Calculated properties

Crystal & Symmetry & Case & Functional & Remark & E$_f$ [eV] \\
\hline
orthorhombic Co$_3$Pt$_2$Cu$_3$ & No. 47 & $\mathrm{v_{Pt}}^{0}$ (next to 4 Co and 8 Cu), vs. pure elements, 32 atoms/cell & GAM & doubtful: it includes the strain energy of another functional's geometry & 2.20 \\
tetragonal germanium phosphide & No. 107 & $\mathrm{v_{Ge}}^{0}$, supercell size: 32 atoms, chemical potential limit: Ge-rich & optB88-vdW & doubtful: it includes the strain energy of another functional's geometry & 1.16 \\
tetragonal RuPtO$_4$ & No. 109 & $\mathrm{v_{Pt}}^{0}$, vs. pure elements, 24 atoms/cell & LDA & doubtful: it includes the strain energy of another functional's geometry & 3.11 \\
Nb5BGe3 & P63/mcm & neutral Nb vacancy (17-fold site), 36-atom cell, from the pure elements & AM05 & doubtful: it includes the strain energy of another functional's geometry & 3.06 \\
monoclinic La$_3$Pd$_4$ & No. 11 & $\mathrm{v_{La}}^{0}$ (7-fold site), supercell size: 28 atoms, chemical potential limit: La-rich & r2SCAN & - & 2.86 \\
tetragonal Ba$_2$AgZn$_3$Sn$_4$ & No. 115 & $\mathrm{Sn_{i}}^{0}$, vs. pure elements, 30 atoms/cell & PBEsol & - & 1.91 \\
monoclinic Pd$_8$AgZn$_2$ & No. 12 & $\mathrm{v_{Pd}}^{0}$ (site 2 of 4), vs. pure elements, 33 atoms/cell & HSE06 & doubtful: it includes the strain energy of another functional's geometry & 1.18 \\
GaAl2BAs4 & Pmm2 & neutral B vacancy, 64-atom cell, from the pure elements & LDA & doubtful: it includes the strain energy of another functional's geometry & 1.44 \\
monoclinic GaAl$_5$As$_5$Sb & No. 6 & $\mathrm{v_{As}}^{0}$ (site 4 of 5), vs. pure elements, 48 atoms/cell & PET-OMat-S (machine-learned potential) & - & 3.76 \\
monoclinic PtAu$_2$Cu$_3$ & No. 12 & $\mathrm{O_{i}}^{0}$, vs. pure elements, 36 atoms/cell & MACE-MPA-0 (machine-learned potential) & - & 0.56 \\
hexagonal TaNbN$_2$ & No. 189 & $\mathrm{v_{Ta}}^{0}$ (site 2 of 2), vs. pure elements, 36 atoms/cell & PET-OMat-S (machine-learned potential) & - & 2.66 \\
tetragonal PdCuSn & No. 139 & $\mathrm{Cu_{Sn}}^{0}$, vs. pure elements, 30 atoms/cell & HSE06 & doubtful: it includes the strain energy of another functional's geometry & 1.24 \\
tetragonal CrPd$_{14}$Ga & No. 123 & $\mathrm{Cr_{Pd}}^{0}$ (site 2 of 5), vs. pure elements, 32 atoms/cell & PBEsol & - & -0.01 \\
tetragonal TiTaCo$_2$ & No. 123 & $\mathrm{Ti_{Ta}}^{0}$, vs. pure elements, 32 atoms/cell & r2SCAN+rVV10 & - & -0.18 \\
tetragonal MnCu$_2$Ga & No. 123 & $\mathrm{Cu_{Mn}}^{0}$, vs. pure elements, 32 atoms/cell & r2SCAN & - & 0.31 \\
orthorhombic RuPdGaAl & No. 47 & $\mathrm{Ru_{Pd}}^{0}$, vs. pure elements, 32 atoms/cell & HSE06 & doubtful: it includes the strain energy of another functional's geometry & 0.09 \\